Calculated properties

RuCaSb (space group P4/nmm) / r²SCAN / magnetic moment per atom: 0.0 μB per atom
VCsB$_2$O$_6$ (space group Cmc2$_1$) / r²SCAN / magnetic moment per atom: 0.0 μB per atom
IrCa$_3$N (space group Pnma) / r²SCAN / magnetic moment per atom: 0.0 μB per atom
In$_4$RuSr (space group Pmma) / r²SCAN / magnetic moment per atom: 0.0 μB per atom
Ba3CuScZrO7 (space group P4/nmm) / r²SCAN / magnetic moment per atom: 0.0 μB per atom
PdMg$_2$O$_4$ (space group Imma) / r²SCAN / magnetic moment per atom: 0.0 μB per atom
Zr15Ag2Hg2Sb (space group P42/m) / r²SCAN+rVV10 / magnetic moment per atom: 0.0 μB per atom
Ti$_{14}$Na$_3$N$_{18}$ (space group C2/m) / r²SCAN / magnetic moment per atom: 0.0 μB per atom
scheelite-type MoCaO$_4$ / HSE06 / magnetic moment per atom: 0.0 μB per atom
Rh$_2$Cr (space group P6$_3$/mmc) / r²SCAN / magnetic moment per atom: 0.0 μB per atom
HfSiTe (space group P4/nmm) / r²SCAN / magnetic moment per atom: 0.0 μB per atom
Tl$_2$VO$_8$As (space group I$\bar{4}$m2) / r²SCAN+rVV10 / magnetic moment per atom: 0.0 μB per atom
Cr2SbO6 (space group P42/mnm) / r²SCAN / magnetic moment per atom: 0.6 μB per atom
AgIr$_2$P$_2$Cl (space group I4/mmm) / r²SCAN / magnetic moment per atom: 0.0 μB per atom
PaSr$_2$N$_3$ (space group C2/m) / r²SCAN+rVV10 / magnetic moment per atom: 0.0 μB per atom
Mn3Ga4 (space group C2/m) / r²SCAN (remark: the magnetic order is undecided) / magnetic moment per atom: 0.0 μB per atom
Au$_7$Sr$_4$ (space group R$\bar{3}$m) / r²SCAN+rVV10 / magnetic moment per atom: 0.0 μB per atom
hexagonal OsB$_2$ / r²SCAN / magnetic moment per atom: 0.0 μB per atom
Al$_4$GaNa$_8$HSi$_6$BO$_{26}$F (space group P1) / r²SCAN / magnetic moment per atom: 0.0 μB per atom
AlRbO$_2$ (space group Fd$\bar{3}$m) / r²SCAN / magnetic moment per atom: 0.0 μB per atom
Cr$_{11}$Se$_{18}$ (space group P2/m) / r²SCAN / magnetic moment per atom: 1.1 μB per atom
Ta$_3$Zr$_6$Na$_2$C$_6$O$_6$ (space group C2/m) / r²SCAN / magnetic moment per atom: 0.0 μB per atom
Ir$_3$YbB (space group Pm$\bar{3}$m) / r²SCAN (remark: the magnetic order is undecided) / magnetic moment per atom: 0.1 μB per atom
AuTlSe$_2$ (space group Cmcm) / r²SCAN / magnetic moment per atom: 0.0 μB per atom
Hf3PdPtAuAl2Sb (space group P3m1) / r²SCANh / magnetic moment per atom: 0.0 μB per atom
Al$_2$Mg$_2$Te$_2$Se$_3$ (space group P$\bar{3}$m1) / r²SCAN+rVV10 / magnetic moment per atom: 0.0 μB per atom
TiDy$_{12}$Si$_{11}$O$_{41}$ (space group Cm) / r²SCAN (remark: 4f moments left out) / magnetic moment per atom: 0.0 μB per atom
Co3Mn4O14 (space group Cc) / r²SCAN+U (remark: the magnetic order is undecided) / magnetic moment per atom: 0.6 μB per atom
ZnCd$_2$CaTe$_4$ (space group I$\bar{4}$) / HSE06+D3 / magnetic moment per atom: 0.0 μB per atom
scheelite-type LaAsO$_4$ / r²SCAN / magnetic moment per atom: 0.0 μB per atom
Sn$_8$In$_7$Sc$_5$ (space group I4/m) / r²SCAN / magnetic moment per atom: 0.0 μB per atom
Tl3CrSe3 (space group P21/m) / r²SCAN+rVV10 / magnetic moment per atom: 0.0 μB per atom